amorphous InGaZnO4 (cooled at 270 K/ps), In atom (neighbours O at 2.06, 2.12, 2.15 and 2.16 Å; nearest metal Zn at 2.82 Å; 2.1 Å from the defect) at an O vacancy holding one H (charge 0; as H on metal; the missing O was bonded to 1 In, 1 Ga and 1 Zn; nearest metals Zn at 1.7 Å, In at 2.1 Å, Ga at 2.5 Å, Zn at 3.2 Å and Zn at 3.5 Å) by HSE06 on r2SCAN geometries (remark: not checked against measurements; a learned potential made the glass; this method's Ga and In couplings were 30 to 70% too small in two measured radicals; the isotropic part lacks core polarization; this form is never the stable one in HSE06) => A_iso(¹¹⁵In) 1191 MHz, principal ¹¹⁵In hyperfine coupling constant of least magnitude 1120 MHz, ¹¹⁵In hyperfine interaction along the principal axis of second-strongest coupling 1132 MHz, strongest principal hyperfine coupling to the indium-115 nucleus 1321 MHz